Simulation summary

compound & symmetry & case & theory & remark & result \\
\hline
AuIrSr$_{2}$C & P4/mmm & Ca$_{Sr}$, substitution level 1/12 & r2SCAN & - & density of states N(E) averaged over approximately E$_{F}$ ± 0.4 eV 0.330 states/eV per atom \\
AuCo$_{4}$Ti & F-43m & - & r2SCAN & doubtful & density of states N(E) averaged over approximately E$_{F}$ ± 0.4 eV 0.990 states/eV per atom; spin polarisation in the vicinity of the Fermi level -53.79 %; highest spin moment of any atom 1.785 μ_B \\
IrMo$_{3}$ & Pm-3n & Ti$_{Mo}$, substitution level 1/24 & TM & - & density of states N(E) averaged over approximately E$_{F}$ ± 0.4 eV 1.065 states/eV per atom \\
AlCr & P4/nmm & V$_{Cr}$[0], supercell size: 32 atoms & LAK & doubtful: the cells may be in different spin or electronic states, so their differences needn't come from the stated change & density of states N(E) averaged over approximately E$_{F}$ ± 0.4 eV 0.361 states/eV per atom \\
Zr$_{3}$Hf$_{4}$C$_{7}$ & R3m & V$_{C}$[0] (site 5 of 7), supercell size: 42 atoms & HSE06 & - & density of states N(E) averaged over approximately E$_{F}$ ± 0.4 eV 0.108 states/eV per atom \\
RuWO5 & Amm2 & - & r2SCAN & - & density of states N(E) averaged over approximately E$_{F}$ ± 0.4 eV 0.237 states/eV per atom \\
Al$_{2}$Ga$_{2}$Yb & I4/mmm & V$_{Ga}$[0], supercell size: 25 atoms & PBEsol & - & density of states N(E) averaged over approximately E$_{F}$ ± 0.4 eV 1.520 states/eV per atom \\
Sc5Si2Sb & Fmmm & neutral Sb vacancy, 32-atom cell & r2SCAN & - & density of states N(E) averaged over approximately E$_{F}$ ± 0.4 eV 1.155 states/eV per atom \\